Ag<sub>3</sub>Cu<sub>3</sub>Sb<sub>2</sub> [Pmm2] by LDA → formation enthalpy 0.1 eV atom⁻¹
PbCaSn<sub>2</sub>O<sub>6</sub> [P4/mmm] by PBE (remark: doubtful: it includes the strain energy of another functional's geometry) → formation enthalpy -1.6 eV atom⁻¹
PtPdSi2 [Pmn21] by WC → electronic density of states near the Fermi level (within about 0.2 eV) 0.266 states/eV per atom
RbKO [P4/nmm] by PBE+D3(BJ) (remark: doubtful: it includes the strain energy of another functional's geometry) → formation enthalpy -1.0 eV atom⁻¹
Cd<sub>4</sub>Hg<sub>2</sub>S<sub>3</sub>Se<sub>3</sub> [P-3m1] by RPBE (remark: doubtful) → electronic density of states near the Fermi level (within about 0.4 eV) 0.181 states/eV per atom
GeBi<sub>2</sub>STe<sub>3</sub>, nanosheet by LDA → nearest-neighbor distance averaged over all atoms 2.885 Å, vertical distance between the top and bottom atoms 10.52 Å, unit cell dimension a 4.145 Å, avg. 1NN shell distance (Bi site) 2.973 Å
NaGaP2S7 [C2] by PBEsol → m<sub>e</sub>* 1.40 m_0
Al2Sn [I4/mmm], on the lattice of Al2Pb by PBE+D3(BJ) (remark: doubtful) → electronic density of states near the Fermi level (within about 0.2 eV) 0.474 states/eV per atom
cubic AlBiO<sub>3</sub> by r2SCAN → bulk modulus K 211 GPa
MnZnAl4Te8 [C2], -0.5% biaxial strain in the (001) plane by MACE-MPA-0 (machine-learned potential) → mean atomic volume 32 Å^3/atom
BaSrZrSnO<sub>6</sub> [F-43m] by rigid-ion Morse (force field) → mean atomic volume 14 Å^3/atom
CuGaAsBr [I212121], +3.38% shear strain between [100] and [010] by MACE-MPA-0 (machine-learned potential) → strain energy 1.831 meV/atom, shearing stress (τ) 0.702 GPa
cesium thallium trichloride [Fm-3m], +2% [110] uniaxial strain by PET-OMAD-S (machine-learned potential) → strain energy 0.392 meV/atom, uniaxial stress (tension positive) 0.187 GPa
elpasolite Rb<sub>2</sub>KInF<sub>6</sub> by PBEsol → formation enthalpy -2.7 eV atom⁻¹
W<sub>2</sub>MoReS<sub>8</sub> [P3m1] by PBE+D3(BJ) → electronic density of states near the Fermi level (within about 0.4 eV) 0.249 states/eV per atom
GaAl<sub>3</sub>As<sub>4</sub> [P-3m1], -3.6% (11-20) biaxial strain, out-of-plane dimension fixed by PBEsol → electronic density of states near the Fermi level (within about 0.2 eV) 0.251 states/eV per atom, strain energy 32.46 meV/atom, average in-plane normal stress (+ tensile, − compressive) -8.553 GPa